Calculated properties

- Pd<sub>2</sub>La<sub>2</sub>O<sub>5</sub> (space group No. 84), under +4.5% shear between [001] and [110]: DFT-PBEsol softest optical mode frequency at q = 0 (negative if unstable) 93.79 cm^-1, one-third of the trace of the high-frequency dielectric tensor 7.490, long-wavelength index of refraction (isotropic average) 2.737
- Zn<sub>2</sub>YLaCa<sub>2</sub> (space group No. 6): DFT-PBEsol (remark: doubtful: it relaxed to a cell whose proportions differ from the given one's by over 8%) V/N 28.0 Å³ per atom